Simulation summary

According to r2SCAN+rVV10, a short-circuited TiN(111)/Hf$_{0.5}$Zr$_{0.5}$O$_2$(001)/TiN(111) capacitor with a polar Pca2_1 film and Ti-terminated electrodes (8 cation planes thick, ordered alloy, rock-salt TiN strained to fit the film, abrupt single-domain model, polarization counted from cubic fluorite, with V in place of all the outermost cations and 1/2 O added for each outermost cation at its top interface, polarized toward the top interface, at the interface that the polarization points away from) (remark: not checked against measurements) has an areal density of contacts from the film's O to the electrode's Ti of 22.7 per nm², a shortest length of contacts from the film's O to the electrode's Ti of 2.07 Å, a mean length of contacts from the film's O to the electrode's Ti of 2.15 Å, an areal density of contacts from the film's Zr to the electrode's Ti of 12.6 per nm², a shortest length of contacts from the film's Zr to the electrode's Ti of 2.94 Å and a mean length of contacts from the film's Zr to the electrode's Ti of 3.44 Å.